According to RPBE + harmonic transition-state theory on rescaled r²SCAN geometries and vibrations, a single B atom inserted into amorphous Ti35Si22N43 (averaged over the simulated samples, no tunneling contribution) (remark: not checked against measurements; a most stable site has a host atom moved to another place, and a lower one may have been missed; an unconverged hop may be higher; for H in metallic glasses such barriers are mostly above the measured ones; a learned potential made the glass; may be off by several orders of magnitude) has a decimal logarithm of diffusivity D in m²·s⁻¹ at T = 25 °C of -41.0, a decimal logarithm of diffusivity D in m²·s⁻¹ at T = 100 °C of -34.1 and a decimal logarithm of diffusivity D in m²·s⁻¹ at T = 400 °C of -21.8.
At the r²SCAN + harmonic transition-state theory level, C interstitial migration in tetragonal IrO2 in P4_2/mnm (resting configuration: C substituting for O, displaced O atom pushed off its site, minimum-diffusivity direction within the (001) plane) (remark: not checked against measurements; most of the impurity would be trapped at vacancies, so a measured diffusivity would be lower) shows a base-10 logarithm of the diffusivity D (m²/s) at 100 °C of -30.8, a base-10 logarithm of the diffusivity D (m²/s) at 400 °C of -20.1, a base-10 logarithm of the diffusivity D (m²/s) at 800 °C of -15.2, an activation energy for diffusion from the Arrhenius slope at 400 °C of 1.76 eV and a log10 D0 (D0 in m²/s, T = 400 °C) of -6.9.
According to RPBE + harmonic transition-state theory on rescaled r²SCAN geometries and vibrations, He interstitial migration in cubic AuAl2 in Fm-3m (along the migration path, He displaces a host Al atom and occupies its site) (remark: not checked against measurements) has a base-10 logarithm of the diffusivity D (m²/s) at 100 °C of -34.6, a base-10 logarithm of the diffusivity D (m²/s) at 400 °C of -21.5, a base-10 logarithm of the diffusivity D (m²/s) at 800 °C of -15.4, an activation energy for diffusion from the Arrhenius slope at 400 °C of 2.18 eV and a log10 D0 (D0 in m²/s, T = 400 °C) of -5.2.
According to PBEsol + harmonic transition-state theory on rescaled r²SCAN geometries and vibrations, an extra S atom in amorphous Ti35Si22N43 (mean over cells, no tunneling) (remark: not checked against measurements; a site's energy may be too low, if the glass itself settled; a most stable site has a host atom moved to another place, and a lower one may have been missed; mostly host atoms move at a saddle, so the prefactor is poor; the glass itself settled at a site, which makes this unsure; the glass itself settled at a saddle, which makes this unsure; for H in metallic glasses such barriers are mostly above the measured ones; a learned potential made the glass; may be off by several orders of magnitude) has a decimal logarithm of diffusivity D in m²·s⁻¹ at T = 25 °C of -63.0, a decimal logarithm of diffusivity D in m²·s⁻¹ at T = 100 °C of -51.8 and a decimal logarithm of diffusivity D in m²·s⁻¹ at T = 400 °C of -31.8.
According to RPBE + harmonic transition-state theory on rescaled r²SCAN geometries and vibrations, I interstitial migration in cubic CoSi in P2_13 (host Si pushed off its site and replaced by I in the relaxed initial state) (remark: not checked against measurements; the small cell strains the interstitial, raising its energy; the small cell strains the saddle, raising its energy; one saddle of the network is mostly a move of host atoms, with an assumed prefactor; most of the impurity would be trapped at vacancies, so a measured diffusivity would be lower) has a base-10 logarithm of the diffusivity D (m²/s) at 100 °C of -40.9, a base-10 logarithm of the diffusivity D (m²/s) at 400 °C of -26.2, a base-10 logarithm of the diffusivity D (m²/s) at 800 °C of -19.4, an activation energy for diffusion from the Arrhenius slope at 400 °C of 2.44 eV and a log10 D0 (D0 in m²/s, T = 400 °C) of -8.0.
At the r²SCAN+rVV10 + harmonic transition-state theory on rescaled r²SCAN geometries and vibrations level, I interstitial migration in orthorhombic RhSi in Pnma (I sitting on an Si site, Si displaced, lowest-diffusivity direction, parallel to [100]) (remark: not checked against measurements; the lowest interstitial has a host atom off its site, which may take a high barrier to reach; the small cell strains the interstitial, raising its energy; the small cell strains the saddle, raising its energy; one saddle of the network is mostly a move of host atoms, with an assumed prefactor; a lower path may have been missed; most of the impurity would be trapped at vacancies, so a measured diffusivity would be lower) shows a base-10 logarithm of the diffusivity D (m²/s) at 100 °C of -50.1, a base-10 logarithm of the diffusivity D (m²/s) at 400 °C of -30.7, a base-10 logarithm of the diffusivity D (m²/s) at 800 °C of -21.7, an activation energy for diffusion from the Arrhenius slope at 400 °C of 3.23 eV and a log10 D0 (D0 in m²/s, T = 400 °C) of -6.5.
At the RPBE + harmonic transition-state theory on rescaled r²SCAN geometries and vibrations level, B interstitial migration in trigonal Ta2C in P-3m1 (direction of maximum diffusivity, which lies in the (001) plane) (remark: not checked against measurements; one saddle of the network is mostly a move of host atoms, with an assumed prefactor; a lower path may have been missed) shows a base-10 logarithm of the diffusivity D (m²/s) at 100 °C of -54.6, a base-10 logarithm of the diffusivity D (m²/s) at 400 °C of -32.8, a base-10 logarithm of the diffusivity D (m²/s) at 800 °C of -22.7, an activation energy for diffusion from the Arrhenius slope at 400 °C of 3.61 eV and a log10 D0 (D0 in m²/s, T = 400 °C) of -5.8.
At the r²SCAN+rVV10 + harmonic transition-state theory on rescaled r²SCAN geometries and vibrations level, Ar migration by the interstitial mechanism in Ta in Im-3m (remark: not checked against measurements; most of the impurity would be trapped at vacancies, so a measured diffusivity would be lower) shows a base-10 logarithm of the diffusivity D (m²/s) at 100 °C of -16.1, a base-10 logarithm of the diffusivity D (m²/s) at 400 °C of -12.0, a base-10 logarithm of the diffusivity D (m²/s) at 800 °C of -10.2, an activation energy for diffusion from the Arrhenius slope at 400 °C of 0.67 eV and a log10 D0 (D0 in m²/s, T = 400 °C) of -7.0.
At the r²SCAN+rVV10 + harmonic transition-state theory on rescaled r²SCAN geometries and vibrations level, C interstitial migration in trigonal Nb2N in P-31m (C sitting on an N site, N displaced, lowest-diffusivity direction, parallel to [001]) (remark: not checked against measurements; the lowest interstitial has a host atom off its site, which may take a high barrier to reach; in the undisturbed crystal it would dissolve less, bind to vacancies more strongly and perhaps move faster; reaching this path from the most stable site may cost more) shows a base-10 logarithm of the diffusivity D (m²/s) at 100 °C of -52.8, a base-10 logarithm of the diffusivity D (m²/s) at 400 °C of -31.9, a base-10 logarithm of the diffusivity D (m²/s) at 800 °C of -22.3, an activation energy for diffusion from the Arrhenius slope at 400 °C of 3.47 eV and a log10 D0 (D0 in m²/s, T = 400 °C) of -5.9.
At the r²SCAN + harmonic transition-state theory level, I interstitial migration in orthorhombic TiSi in Pnma (kick-out configuration with I in place of Si at the energy minimum, transport along the fastest axis [100]) (remark: not checked against measurements; the lowest interstitial has a host atom off its site, which may take a high barrier to reach; in the undisturbed crystal it would dissolve less, bind to vacancies much more strongly and perhaps move faster; the small cell strains the interstitial, raising its energy; the small cell strains the saddle, raising its energy; one saddle of the network is mostly a move of host atoms, with an assumed prefactor; most of the impurity would be trapped at vacancies, so a measured diffusivity would be lower) shows a base-10 logarithm of the diffusivity D (m²/s) at 100 °C of -34.5, a base-10 logarithm of the diffusivity D (m²/s) at 400 °C of -22.0, a base-10 logarithm of the diffusivity D (m²/s) at 800 °C of -16.4, an activation energy for diffusion from the Arrhenius slope at 400 °C of 2.06 eV and a log10 D0 (D0 in m²/s, T = 400 °C) of -6.7.
At the r²SCAN+rVV10 + harmonic transition-state theory on rescaled r²SCAN geometries and vibrations level, He interstitial migration in tetragonal TiAlN2 in I4_1/amd (slowest diffusion direction, parallel to the (001) plane) (remark: not checked against measurements; most of the impurity would be trapped at vacancies, so a measured diffusivity would be lower) shows a base-10 logarithm of the diffusivity D (m²/s) at 100 °C of -11.7, a base-10 logarithm of the diffusivity D (m²/s) at 400 °C of -9.5, a base-10 logarithm of the diffusivity D (m²/s) at 800 °C of -8.5, an activation energy for diffusion from the Arrhenius slope at 400 °C of 0.35 eV and a log10 D0 (D0 in m²/s, T = 400 °C) of -6.9.